First-principles data

amorphous Al2O3 surface at a coverage of 7.2 OH per nm², O atom (bonded to C and Ti; accepting an H bond from O; one of 3 alike) of intact adsorbed Ti(OMe)4, coverage 0.90 per nm² | r2SCAN on r2SCAN+rVV10 geometries (remark: one small patch, and a learned potential made the glass; the surface is metastable, as it has a lower form) | Bader charge of O (ground state): -1.15 e | Bader charge of O (with the core hole, counting its charge): -0.70 e | adsorbate's gain of Bader electrons with the core hole (which overstates the charge transfer): 0.12 | range of the initial-state O 1s shifts over the like atoms (highest less lowest): 0.39 eV
OH-terminated α-cristobalite SiO2(101) bearing 4.9 single Si–OH groups per square nanometer, O atom (in Cl2HHfO2; bonded to H, O and Hf) of the adsorbed product of the step O-HfCl3* + H2O2 → O-HfCl2(OOH)* + HCl (earlier: HfCl4 binds at O-H and loses Cl as HCl), coverage 0.61 per nm² | r2SCAN on r2SCAN+rVV10 geometries (remark: the product may have lower forms) | Bader charge of O (ground state): -0.70 e
amorphous InGaZnO4 surface at a coverage of 6.9 OH per nm², O atom (in C5HF6O2; bonded to C, and to Ga of the surface; one of 2 alike) of reacted hexafluoroacetylacetone (enol) (split into C5HF6O2 (on Ga) and H (on O)), coverage 0.86 per nm² | r2SCAN on r2SCAN+rVV10 geometries (remark: one small patch, and a learned potential made the glass; the surface is metastable, as it has a lower form; other products may be lower) | Bader charge of O (ground state): -1.20 e | Bader charge of O (with the core hole, counting its charge): -0.73 e | adsorbate's gain of Bader electrons with the core hole (which overstates the charge transfer): 0.15 | range of the initial-state O 1s shifts over the like atoms (highest less lowest): 0.22 eV
hydroxylated monoclinic HfO2 (-111) facet with 2.3 terminal OH and 2.3 μ-OH groups per nm², surface O atom (bonded to H and Hf, and to Si of the adsorbate; donating an H bond to O; 0.1 Å below the adsorbate-free surface's top heavy atom) beside intact adsorbed Si2Cl6, coverage 0.76 per nm² | r2SCAN on r2SCAN+rVV10 geometries (remark: partly dissociated, with a bond stretched by over 18%; at best metastable, as a reacted form is lower) | Bader charge of O (ground state): -1.49 e | Bader charge of O (with the core hole, counting its charge): -0.93 e
baddeleyite (ZrO2), O self-interstitial adjacent to an O self-interstitial (O_i–O_i), charge -2 | r²SCAN | Bader charge of O (mean over 2 atoms 0.7 Å from the defect's centre): -0.69 e | Bader charge of O (mean over 2 atoms 2.3 Å from the defect's centre): -1.28 e | Bader charge of Zr (mean over 3 atoms 2.3 Å from the defect's centre): 2.64 e | Bader charge of O (mean over 2 atoms 2.6 Å from the defect's centre): -1.29 e | Bader charge of O (one atom 2.8 Å from the defect's centre): -1.30 e | Bader charge of Zr (one atom 2.9 Å from the defect's centre): 2.64 e